C3 Ga1 Ge1 N1 Si2 (Pm) | r²SCAN | bulk modulus K: 211 GPa
ZrPd2In (Fm-3m), (110) surface, 4.6 Å film | r²SCAN | work function Φ: 4.11 eV
Ca3Ga4Al2 (C2/m) | GGA-PBEsol (remark: without LO-TO splitting) | ω_max(Γ): 313 cm^-1
Ge1 Ni4 Si3 (Pmn2_1) | r²SCAN | lattice parameter a: 3.339 Å | lattice parameter b: 10.40 Å | lattice parameter c: 5.642 Å | density: 6.638 g cm⁻³ | nearest-neighbor distance averaged over all atoms: 2.280 Å | shortest nearest-neighbor distance: 2.261 Å
NbNi2Zn3 (P4/mmm), Al substituting for Ni, 1 in 8 | HSE06 | substitution energy E_sub: 0.25 eV
Al1 Mg2 Pd5(100) surface (Pbam), d_slab = 13.5 Å | vdW-DF2 (remark: doubtful: it includes the strain energy of another functional's geometry) | surface energy: 1.12 J m-2
La1 Ni1 S3 Sc1 (P2_1/m), neutral S vacancy defect (6-fold site), supercell of 24 atoms | PBE0 (remark: doubtful) | calculated max. energy gap near E_F: 0.593 eV | calculated energy of the lowest unoccupied state relative to the highest occupied state: 0.593 eV
Ge1 Si9 Sn2 (P1), neutral Sn interstitial, 24-atom cell, μ_i = μ_i(pure element) | r²SCAN (remark: doubtful) | defect formation enthalpy ΔH_f: 4.15 eV
Cu1 Mo2 Ti3 (P4/mmm), neutral Cu antisite on the Mo site, supercell of 24 atoms | r²SCAN | DOS near E_F (about ±0.4 eV): 1.019 states/eV per atom
B2 Ca1 Co4 Ga2 Sr1 (C2) | AM05 (remark: doubtful: it includes the strain energy of another functional's geometry) | mixing energy relative to SrCaCo4Ga4 and SrCaCo4B4 in the F222 structure: 109.5 meV per atom
Mo1 Ni1 Ti4 (P4/mmm) | N12 | DOS near E_F (about ±0.4 eV): 1.460 states/eV per atom
chalcopyrite CuGaS2 (I-42d), Sc-on-Cu substitution, sublattice concentration 1/10 | r²SCAN | lattice parameter a: 5.371 Å | lattice parameter c: 10.58 Å | average distance from the impurity site to the 4 nearest atoms: 2.479 Å | change in cell volume per atom: 2.661 %
Br3 Cs1(11-20) surface (R-3m), d_slab = 16.0 Å | LDA | ionisation energy: 6.43 eV
Ti4Co16Cu3Ni (P-43m) | GGA-PBEsol | magnetization M: 0.70 μB/atom
Ge5 Te6 (C2/m) | LDA | DOS near E_F (about ±0.4 eV): 0.523 states/eV per atom
Ti2Nb2C3 (C2/m), (001) surface, 10.5 Å film | r2SCAN+SOC | calculated energy band gap: 0.00 eV
SiSSe (P-1), O substituting for S, 1 in 12 | r2SCAN+D3(BJ) | lattice parameter a: 6.168 Å | lattice parameter b: 6.702 Å | lattice parameter c: 7.604 Å | average distance from the impurity site to the 2 nearest atoms: 1.668 Å | change in cell volume per atom: -0.634 %
As1 Au1 La1 (P6_3/mmc), Ag-on-Au substitution, sublattice concentration 1/8 | r²SCAN | DOS near E_F (about ±0.4 eV): 0.626 states/eV per atom
Hg5 Mn2(100) surface (P4/mbm), d_slab = 9.7 Å | HSEsol | calculated energy band gap: 0.00 eV
Au8 Ir1(110) surface (I4/mmm), d_slab = 18.2 Å | HSE06 (remark: doubtful: it includes the strain energy of another functional's geometry) | surface energy: 0.99 J m-2
Sc2 Te3(010) surface (C2/m), d_slab = 6.1 Å | GGA-PBEsol | calculated direct band gap: 0.486 eV
Mo3 S6 Se2 Sn1 (P3m1), N-on-S substitution (site 2 of 6), sublattice concentration 1/18 | r²SCAN | DOS near E_F (about ±0.4 eV): 0.093 states/eV per atom
RbKZnGe (Amm2), neutral Ge vacancy (site 1 of 2), 32-atom cell | GGA-PBEsol (remark: doubtful: the moment doesn't fit the electron count, so bands are partly filled on this k-mesh) | net spin magnetic moment per cell: 0.750 μ_B | largest local magnetic moment (spin contribution): 0.030 μ_B
Mo1 Ru3 Si2, (110) surface slab, roughly 8 angstroms thick, using the ordered phase's crystallographic axes, outermost ruthenium atoms replaced by platinum | HSE06 | work function Φ: 4.71 eV